* amorphous In-Ga-Zn-O (In:Ga:Zn = 2:2:1), In atom (bonded to 6 O; 2.70 Å from the defect) at interstitial H (charge -1; as a hydroxyl; nearest metals Ga at 2.7 Å, In at 2.7 Å, In at 2.8 Å, In at 2.9 Å and In at 3.1 Å): r2SCAN (remark: such values missed their lab check, which had only other elements; a learned potential made the glass; metals trap two of the electrons, and in HSE06 such forms are almost never as stable as charge +1) quadrupole coupling C_Q of ¹¹⁵In 293 MHz, field-gradient asymmetry η 0.57
* amorphous In-Ga-Zn-O (In:Ga:Zn = 10:1:1), In atom (bonded to 6 O at 2.12 to 2.20 Å), quenched, defect-free, sample ID 1: r2SCAN (remark: such values missed their lab check, which had only other elements; a learned potential made the glass) quadrupole coupling C_Q of ¹¹⁵In 111 MHz, field-gradient asymmetry η 0.04
* InGaZnO4 in a low-density amorphous state at 5.24 g/cm³, In atom (bonded to 6 O at 2.12 to 2.36 Å), quenched, defect-free, sample ID 2: LAK on r²SCAN geometries (remark: such values missed their lab check, which had only other elements; a learned potential made the glass) quadrupole coupling C_Q of ¹¹⁵In 98 MHz
* amorphous In-Ga-Zn-O (In:Ga:Zn = 4:2:3), In atom (bonded to 4 O; to 5 O without the defect; 2.03 Å from the defect) at an O vacancy holding one H (charge -1; as H on metal; the missing O was bonded to 1 In, 1 Ga and 2 Zn; nearest metals Zn at 1.6 Å, In at 2.0 Å, In at 2.2 Å, Zn at 2.3 Å and Ga at 3.0 Å): r2SCAN (remark: such values missed their lab check, which had only other elements; a learned potential made the glass; it may ionize in a larger cell; metals trap two of the electrons, and in HSE06 such forms are almost never as stable as charge +1) quadrupole coupling C_Q of ¹¹⁵In -79 MHz, field-gradient asymmetry η 0.81
* amorphous In-Ga-Zn-O (In:Ga:Zn = 2:1:1), In atom (bonded to 5 O; 2.64 Å from the defect) at an O vacancy (charge +2; the missing O was bonded to 4 In; nearest metals In at 2.1 Å, In at 2.2 Å, In at 2.6 Å, In at 2.9 Å and In at 3.5 Å): LAK on r²SCAN geometries (remark: such values missed their lab check, which had only other elements; a learned potential made the glass) quadrupole coupling C_Q of ¹¹⁵In -239 MHz
* amorphous In-Zn oxide (In:Zn = 1:3), In atom (bonded to 4 O and 1 H; to 5 O without the defect; 2.09 Å from the defect) at interstitial H (charge -1; as H on metal; nearest metals In at 2.0 Å, In at 2.1 Å, Zn at 2.4 Å, Zn at 2.6 Å and Zn at 2.7 Å): r2SCAN (remark: such values missed their lab check, which had only other elements; a learned potential made the glass; usually not the lowest form at this charge; the sign means little, as η is near 1) quadrupole coupling C_Q of ¹¹⁵In -243 MHz, field-gradient asymmetry η 0.96
* In2O3 (amorphous), In atom (bonded to 6 O; 3.66 Å from the defect) at an O vacancy (charge +2; the missing O was bonded to 3 In; nearest metals In at 2.5 Å, In at 2.7 Å, In at 2.8 Å, In at 2.9 Å and In at 3.6 Å): LAK on r²SCAN geometries (remark: such values missed their lab check, which had only other elements; a learned potential made the glass) quadrupole coupling C_Q of ¹¹⁵In 129 MHz
* amorphous In-Ga-Zn oxide (In:Ga:Zn = 4:1:1), In atom (bonded to 6 O; to 5 O without the defect; 3.32 Å from the defect) at an O vacancy (charge +2; the missing O was bonded to 3 In and 1 Zn; nearest metals In at 2.4 Å, In at 2.6 Å, Zn at 2.6 Å, In at 2.7 Å and In at 3.3 Å): LAK on r²SCAN geometries (remark: such values missed their lab check, which had only other elements; a learned potential made the glass) quadrupole coupling C_Q of ¹¹⁵In 222 MHz
* amorphous In-Zn oxide (In:Zn = 5:1), In atom (bonded to 6 O; to 5 O without the defect; 3.30 Å from the defect) at an O vacancy holding one H (charge +1; as H on metal; the missing O was bonded to 3 In and 1 Zn; nearest metals In at 2.0 Å, Zn at 2.5 Å, In at 2.6 Å, In at 2.8 Å and In at 3.0 Å): r2SCAN (remark: such values missed their lab check, which had only other elements; a learned potential made the glass; the sign means little, as η is near 1) quadrupole coupling C_Q of ¹¹⁵In 230 MHz, field-gradient asymmetry η 0.94
* amorphous In-Ga-Zn-O (In:Ga:Zn = 1:1:4), In atom (with a share of the trapped electrons; neighbours O at 2.07, 2.15 and 2.42 Å; nearest metal Zn at 2.80 Å; 2.72 Å from the defect) at interstitial H (charge -1; as a hydroxyl; nearest metals Zn at 2.5 Å, Zn at 2.6 Å, In at 2.7 Å, In at 2.8 Å and Zn at 2.9 Å): LAK on r²SCAN geometries (remark: such values missed their lab check, which had only other elements; a learned potential made the glass; it may ionize in a larger cell; metals trap two of the electrons, and in HSE06 such forms are almost never as stable as charge +1) quadrupole coupling C_Q of ¹¹⁵In -441 MHz, field-gradient asymmetry η 0.55
* amorphous In-Ga-Zn-O (In:Ga:Zn = 3:1:1), In atom (bonded to 6 O at 2.15 to 2.32 Å), quenched, defect-free, sample ID 3: r²SCAN with semicore states (remark: such values missed their lab check, which had only other elements; a learned potential made the glass) quadrupole coupling C_Q of ¹¹⁵In -158 MHz
* a-In-Ga-O (cation ratio In:Ga = 3:1), In atom (bonded to 5 O; 3.92 Å from the defect) at an O vacancy holding one H (charge +1; as H on metal; the missing O was bonded to 3 In and 1 Ga; nearest metals Ga at 1.7 Å, In at 2.2 Å, In at 2.5 Å, Ga at 3.3 Å and In at 3.4 Å): HSE06 on r²SCAN geometries (remark: such values missed their lab check, which had only other elements; a learned potential made the glass; the sign means little, as η is near 1) quadrupole coupling C_Q of ¹¹⁵In 158 MHz